Ca2LaAgSe4 (calcium lanthanum silver selenide) (P2/m, No. 10) was studied in r2SCAN+rVV10 (remark: without LO-TO splitting), where its top zone-centre optical mode equals 238 cm^-1.
KIn(C2O4)2·4H2O (I41/a, No. 88) was studied in r2SCAN+rVV10 (remark: without LO-TO splitting), where its top zone-centre optical mode equals 3647 cm^-1.
CaAu2S2 (calcium gold sulfide) (I41/amd, No. 141) was studied in r2SCAN (remark: without LO-TO splitting), where its top zone-centre optical mode equals 373 cm^-1.
SrTiF6·2H2O (P21/c) was studied in r2SCAN (remark: without LO-TO splitting), where its top zone-centre optical mode equals 3776 cm^-1.